Calculated properties

With PBEsol on HSE06 geometries, we obtain for a substitutional aluminum impurity at the yttrium site in cubic yttrium sesquioxide (charge -1, spin 1/2, on the Y site with 6 O at a mean 2.28 Å, about C1 symmetry, nucleus: Al with 4 O at 1.85 to 1.89 Å, part of the defect, 3.64 Å from the atom with the most spin) (remark: the isotropic part lacks core polarization) an isotropic ²⁷Al hyperfine coupling a of 27.3 MHz and an axial ²⁷Al hyperfine coupling b (A∥ = a + 2b) of 0.46 MHz.

With optB86b-vdW on r²SCAN geometries, we obtain for a substitutional antimony impurity at the aluminum site in platinum dialuminide (PtAl<sub>2</sub>) (Fm-3m) (chemical potentials bounded by the elemental phases or spontaneous vacancy formation, competing compounds not considered) (remark: not checked against measurements) a solution energy (Pt-rich, Sb from bulk Sb) of -0.25 eV and a solution energy (Al-rich, Sb from bulk Sb) of 1.07 eV.

With r²SCAN+rVV10, we obtain for the band of the skeletal bend at CH bonded to two C and Ir (mixed with the antisymmetric Ir-C stretch of CH bonded to two C and Ir; the 3rd highest in wavenumber of 4 such; one mode per cell) at the reacting site after the step RuCp2 → Ru(C5H5)* + C5H5* on Ir(111) (clean) (in-plane cell area of 1.0 nm²) (remark: not checked against measurements; the product may have lower forms) an infrared intensity (per cell, field normal to the surface) of 0.0 km/mol.

With TASK on r²SCAN geometries, we obtain for MgZnO2 (Pmc21) with Zr on 3.12% of the Mg sites (6.6×10²⁰ cm⁻³) (ordered alloy, periodic array of neutral dopants, at the undoped r2SCAN lattice, no spin-orbit coupling) (remark: the same calculation in HSE06 missed its lab check) a calculated change in the band gap on doping (between the host-like band edges) of -0.143 eV.

Calculations on the gas-phase dissociative electron attachment e⁻ + CoH(iPr-amd) → Co(iPr-amd)⁻ + H (iPr-amd: N,N'-diisopropylacetamidinato) with r²SCAN-D4//ωB97X-D3(BJ) (remark: not checked against measurements; a ground state's spin is unsure) yield a thermochemical threshold energy at 0 K of 2.40 eV.

With LAK on r²SCAN geometries, we obtain for an O atom (bonded to 4 Zn; 3.10 Å from the defect) at an O vacancy holding one H (charge +1; as H on metal; the missing O was bonded to 4 Zn; nearest metals Zn at 1.9 Å, Zn at 1.9 Å, Zn at 2.0 Å, Zn at 2.5 Å and Zn at 3.5 Å) in a-In-Zn-O (cation ratio In:Zn = 1:2) (remark: such values missed their lab check; a learned potential made the glass; the sign means little, as η is near 1) a quadrupole coupling C_Q of ¹⁷O of -1.87 MHz.

Calculations on an O vacancy in amorphous In-Ga-Mg oxide (In:Ga:Mg = 1:1:1) (mean over sites) with DD-PBE0 (remark: a learned potential made the glass; not checked against measurements; at some sites another trap is over 1 eV lower) yield a transition level below conduction band (+2/0) of 0.81 eV, a transition level below conduction band (+2/0, after any downhill hop at each charge) of 0.69 eV and a transition level below conduction band (+2/0, with both charges kept at one site) of 0.94 eV.

Calculations on a-GaSnZnO_x (Ga:Sn:Zn = 1:2:4) with DFT (r2SCAN) (remark: a learned potential made the glass; not checked against measurements) yield a mean Ga-O bond length of 1.896 Å, a mean coordination number of Ga of 4.42, a mean coordination number of Sn of 5.69, a mean coordination number of Zn of 4.27 and a mean coordination number of O of 3.46.

With harmonic transition-state theory on rev-vdW-DF2, we obtain for SiHCl<sub>3</sub>* → SiCl<sub>3</sub>* + H* on Co-precovered Co/Si-terminated CoSi(100) (20.5 Co/nm²) (in-plane cell area 1.17 nm²) (remark: this method missed its lab check on clean surfaces' barriers; the path may rise further; only an estimate, as no saddle converged; may be too fast, as any rise to the separated fragments isn't counted; further bonds break past the saddle) a log10 of the reaction probability per collision from the gas (300 °C) of -1.7.

Calculations on the reaction 5 MoH2Cp2(g) + 3/2 Si2H6(g) → Mo5Si3(s) + 10 CpH(g) + 9/2 H2(g) with optB88-vdW//rev-vdW-DF2 (remark: this method missed its lab check, putting depositions too far uphill) yield an electronic reaction energy of -2.36 eV, a reaction free energy with each gas at 1 bar (200 °C) of -7.82 eV, a reaction free energy with each gas at 1 bar (300 °C) of -9.00 eV and a reaction free energy with each gas at 1 bar (400 °C) of -10.15 eV.

Calculations on the reaction WCl5 → WCl4* + Cl* (dissociative adsorption) on bare Co(0001) (0.84 nm² cell) with transition-state theory on rev-vdW-DF2//r²SCAN+rVV10 (remark: r2SCAN+rVV10 missed its lab check on barriers; its electronic state is in doubt) yield a log10 of the rate constant of crossing the barrier in s⁻¹ (from the adsorbed state, 100 °C) of 10.3, a log10 of the rate constant of crossing the barrier in s⁻¹ (from the adsorbed state, 200 °C) of 10.8, a log10 of the rate constant of crossing the barrier in s⁻¹ (from the adsorbed state, 300 °C) of 11.1 and a log10 of the rate constant of crossing the barrier in s⁻¹ (from the adsorbed state, 400 °C) of 11.3.

With ωB97M(2) with measured sublimation enthalpies, we obtain for conversion of one Pt(CH<sub>3</sub>)<sub>2</sub>(CO)<sub>2</sub>(g) with 2 NH<sub>3</sub>(g) to Pt(s), releasing 2 HCN(g), 2 CO(g) and 5 H<sub>2</sub>(g) (remark: the same calculation in ωB97M-V missed its lab check) a reaction enthalpy at 298 K of 4.10 eV.

With r²SCAN ΔSCF on r²SCAN+rVV10 geometries, we obtain for a surface Al atom (bonded to H and 6 Al; 0.3 Å above the adsorbate-free surface's top heavy atom) beside the adsorbed product of the step H2 → H* + H* (H2 dissociates at a bond to H) on Al(111) (clean surface) (adsorbed at a surface density of 0.91 × 10¹⁴ per cm²) (remark: its lab check passed, but had no case like this; the product may have lower forms) a core-level Al 2p3/2 binding energy (from the Fermi level, calibrated to one measured line) of 72.62 eV, a core-level Al 2p3/2 binding-energy shift (relative to the substrate's own line) of -0.03 eV, an initial-state part of the Al 2p3/2 shift (relative to the substrate's own line) of -0.13 eV and a final-state (screening) part of the Al 2p3/2 shift (relative to the substrate's own line) of 0.10 eV.

With PBEsol on HSE06 geometries, we obtain for a vacancy–hydrogen defect pair (V<sub>Ge</sub>–H<sub>i</sub>) in germanium (Ge) (at the measured lattice, charge 0, spin 1/2, about Cs symmetry, nucleus: H with 1 Ge at 1.54 Å, part of the defect, 2.75 Å from the atom with the most spin) (remark: probably depends on the cell's size; sensitive to the k-mesh) a net spin on the atom (in its Voronoi cell) of 0.023 electrons.

Calculations on gaseous Ta(tBu)F4 (name: (tert-butyl)tetrafluorotantalum) with G0W0@ωB97X-D3(BJ)//ωB97X-D3(BJ) (remark: not checked against measurements) yield a binding energy of occupied level 19 (counted from the highest, with levels of like energy grouped) of 25.9 eV, a binding energy of occupied level 20 (counted from the highest, with levels of like energy grouped) of 35.8 eV and a binding energy of occupied level 21 (counted from the highest, with levels of like energy grouped) of 36.6 eV.

Calculations on an O atom (bonded to 1 Ga and 2 Zn; 3.35 Å from the defect) at an O vacancy holding one H (charge +1; as H on metal; the missing O was bonded to 4 Zn; nearest metals Zn at 2.0 Å, Zn at 2.0 Å, Zn at 2.9 Å, Zn at 2.9 Å and Zn at 3.3 Å) in amorphous In-Ga-Zn oxide (In:Ga:Zn = 1:3:6) with LAK on r²SCAN geometries (remark: such values missed their lab check; a learned potential made the glass; the sign means little, as η is near 1) yield a quadrupole coupling C_Q of ¹⁷O of -2.36 MHz.